Fe₅Ni (space group P4/mmm), uniaxial strain ∥ [001]: -1.5%
functional: rev-vdW-DF2
remark: not the ground state
calculated E_g: 0.00 eV

ZrW₂Si₂ (space group P4/mbm)
functional: GGA-PBEsol
calculated E_g: 0.00 eV

YScCuAg (space group P4mm)
functional: TPSS
calculated E_g: 0.00 eV

rubidium hexafluoroiridate(V) (space group R3̄m)
functional: HSE
calculated E_g: 1.86 eV

BeHF (space group I2₁2₁2₁)
functional: LAK
calculated E_g: 6.60 eV

Cd₃BeSe₄ (space group R3m)
functional: HSE
calculated E_g: 1.79 eV

Cd2SiS4 (space group I-42m)
functional: LDA
calculated E_g: 2.16 eV

Al2B3P5 (space group Imm2)
functional: TASK
calculated E_g: 0.84 eV

Sr₃Bi₂O₄Te₂ (space group R3̄m)
functional: GGA-PBEsol
calculated E_g: 0.84 eV

In₃Ge (space group I4/mmm), in the In₃Sn lattice
functional: r²SCAN
calculated E_g: 0.00 eV

Ga3P2As (space group I-4m2), -3% biaxial strain in the (001) plane
functional: LDA
calculated E_g: 1.02 eV

Ga₂Sc₃N₅ (space group R3m)
functional: r²SCAN
calculated E_g: 2.66 eV